{"compound": "rhombohedral K7LiPb8O12", "space_group": "No. 146", "method": "DFT (r2SCAN)", "density [g/cm3]": 5.92, "energy relative to competing phases [meV per atom]": 34, "crystal binding energy relative to isolated atoms [eV/atom]": 3.68}